Calculated properties

Formula; Symmetry; Case; Method; Average volume per atom [Å³ per atom]
tetragonal intermetallic HfTi3Mo2Pt2; I4mm, no. 107; (110) in-plane biaxial strain of +1.2%; PET-OMat-S (machine-learned potential); 17